Simulation summary

compound, symmetry, theory, result
AgPtO3, R-3, r2SCAN, electric field gradient Vzz at Ag 0.85 ×10²¹ V/m²; quadrupole asymmetry parameter for silver 0.00; electric field gradient Vzz at O -11.6 ×10²¹ V/m²; quadrupole asymmetry parameter for oxygen 0.22; absolute value of the nuclear quadrupole coupling constant of oxygen 7.17 MHz; highest pure quadrupole resonance frequency of oxygen 2.13 MHz
GdRh3Si2, P6/mmm, r2SCAN, electric field gradient Vzz at Si -3.88 ×10²¹ V/m²; quadrupole asymmetry parameter for silicon 0.00
nickel indium silicide Ni4InSi, "Pmc21, #26", r2SCAN, electric field gradient Vzz at In 4.74 ×10²¹ V/m²; quadrupole asymmetry parameter for indium 0.14; absolute value of the nuclear quadrupole coupling constant of indium 88.5 MHz; highest pure quadrupole resonance frequency of indium 14.7 MHz; electric field gradient Vzz at Si 3.22 ×10²¹ V/m²; quadrupole asymmetry parameter for silicon 0.28
intermetallic TaNbFe, "I4mm, #107", r2SCAN, electric field gradient Vzz at Ta 3.83 ×10²¹ V/m²; quadrupole asymmetry parameter for tantalum 0.00; absolute value of the nuclear quadrupole coupling constant of tantalum 294 MHz; highest pure quadrupole resonance frequency of tantalum 63.0 MHz; electric field gradient Vzz at Nb 0.79 ×10²¹ V/m²; quadrupole asymmetry parameter for niobium 0.00
La3Pd2Cu3, Cmcm, r2SCAN, electric field gradient Vzz at Pd -9.81 ×10²¹ V/m²; quadrupole asymmetry parameter for palladium 0.94; absolute value of the nuclear quadrupole coupling constant of palladium 157 MHz; highest pure quadrupole resonance frequency of palladium 41.8 MHz
cesium potassium thallium fluoride Cs2K3TlF6, "C2/m, #12", r2SCAN, electric field gradient Vzz at Cs -5.85 ×10²¹ V/m²; quadrupole asymmetry parameter for cesium 0.49; absolute value of the nuclear quadrupole coupling constant of cesium 0.485 MHz; highest pure quadrupole resonance frequency of cesium 0.101 MHz; electric field gradient Vzz at Tl -3.93 ×10²¹ V/m²; quadrupole asymmetry parameter for thallium 0.70
hafnium monosulfide, "I41md, #109", r2SCAN, electric field gradient Vzz at Hf 6.29 ×10²¹ V/m²; quadrupole asymmetry parameter for hafnium 0.47; absolute value of the nuclear quadrupole coupling constant of hafnium 512 MHz; highest pure quadrupole resonance frequency of hafnium 107 MHz; electric field gradient Vzz at S 1.85 ×10²¹ V/m²; quadrupole asymmetry parameter for sulfur 0.60
ScVPt6, P4/mmm, r2SCAN, electric field gradient Vzz at Sc 0.21 ×10²¹ V/m²; quadrupole asymmetry parameter for scandium 0.00; absolute value of the nuclear quadrupole coupling constant of scandium 1.13 MHz; highest pure quadrupole resonance frequency of scandium 0.241 MHz; electric field gradient Vzz at V -3.07 ×10²¹ V/m²; quadrupole asymmetry parameter for vanadium 0.00
Li2C2O2N8·4H2O, "P-1, #2", r²SCAN+rVV10, electric field gradient Vzz at Li 0.059 ×10²¹ V/m²; quadrupole asymmetry parameter for lithium 0.66; absolute value of the nuclear quadrupole coupling constant of lithium 0.057 MHz; highest pure quadrupole resonance frequency of lithium 0.030 MHz; electric field gradient Vzz at C 1.38 ×10²¹ V/m²; quadrupole asymmetry parameter for carbon 0.47
zinc indium phosphide ZnInP, "R-3m, #166", r2SCAN, electric field gradient Vzz at Zn 2.14 ×10²¹ V/m²; quadrupole asymmetry parameter for zinc 0.00; absolute value of the nuclear quadrupole coupling constant of zinc 6.31 MHz; highest pure quadrupole resonance frequency of zinc 1.89 MHz; electric field gradient Vzz at In -2.41 ×10²¹ V/m²; quadrupole asymmetry parameter for indium 0.00
copper palladium oxide CuPdO2, "Pmna, #53", r²SCAN+U, electric field gradient Vzz at Cu -8.24 ×10²¹ V/m²; quadrupole asymmetry parameter for copper 0.18; absolute value of the nuclear quadrupole coupling constant of copper 43.8 MHz; highest pure quadrupole resonance frequency of copper 22.0 MHz; electric field gradient Vzz at O 2.90 ×10²¹ V/m²; quadrupole asymmetry parameter for oxygen 0.48
manganese palladium germanide Mn2Pd5Ge, "Pbam, #55", r2SCAN, electric field gradient Vzz at Mn 0.96 ×10²¹ V/m²; quadrupole asymmetry parameter for manganese 0.97; absolute value of the nuclear quadrupole coupling constant of manganese 7.64 MHz; highest pure quadrupole resonance frequency of manganese 2.03 MHz; electric field gradient Vzz at Ge 5.51 ×10²¹ V/m²; quadrupole asymmetry parameter for germanium 0.09
intermetallic Ba2Ca5, "R-3m, #166", r2SCAN, electric field gradient Vzz at Ba 2.92 ×10²¹ V/m²; quadrupole asymmetry parameter for barium 0.00; absolute value of the nuclear quadrupole coupling constant of barium 16.6 MHz; highest pure quadrupole resonance frequency of barium 8.32 MHz
intermetallic LaFeAl11, "C2/m, #12", r2SCAN, electric field gradient Vzz at La -3.40 ×10²¹ V/m²; quadrupole asymmetry parameter for lanthanum 0.23; absolute value of the nuclear quadrupole coupling constant of lanthanum 16.9 MHz; highest pure quadrupole resonance frequency of lanthanum 3.61 MHz; electric field gradient Vzz at Fe 1.43 ×10²¹ V/m²; quadrupole asymmetry parameter for iron 0.33
rubidium nickel neptunium sulfide RbNiNpS4, "P21/m, #11", r2SCAN, electric field gradient Vzz at Rb 3.12 ×10²¹ V/m²; quadrupole asymmetry parameter for rubidium 0.03; absolute value of the nuclear quadrupole coupling constant of rubidium 10.1 MHz; highest pure quadrupole resonance frequency of rubidium 5.04 MHz; electric field gradient Vzz at Ni 5.76 ×10²¹ V/m²; quadrupole asymmetry parameter for nickel 0.78
copper(II) sulfate, "P21/m, #11", r²SCAN+U+rVV10, electric field gradient Vzz at Cu -20.2 ×10²¹ V/m²; quadrupole asymmetry parameter for copper 0.40; absolute value of the nuclear quadrupole coupling constant of copper 107 MHz; highest pure quadrupole resonance frequency of copper 55.0 MHz; electric field gradient Vzz at S 3.59 ×10²¹ V/m²; quadrupole asymmetry parameter for sulfur 0.16